{"compound": "am-InGaZnO4", "system": "O atom (neighbours Ga at 1.84 Å (which has 4 O), Zn at 1.89 Å (4 O), Zn at 1.89 Å (4 O); 2.3 Å from the defect) at an O vacancy holding one H (charge -1; as H on metal; the missing O was bonded to 1 In, 1 Ga and 2 Zn; nearest metals Ga at 1.7 Å, Zn at 2.0 Å, Zn at 2.4 Å, In at 3.1 Å and Ga at 3.2 Å)", "method": "LAK ΔSCF on r2SCAN geometries", "remark": "not checked against measurements; a learned potential made the glass; it may ionize in a larger cell; metals trap two of the electrons, and in HSE06 such forms are almost never as stable as charge +1; without the cell's charged background, about 0.2 eV higher per unit of positive charge", "O 1s XPS binding energy shift vs. the mean over O atoms in the defect-free film [eV]": -1.00}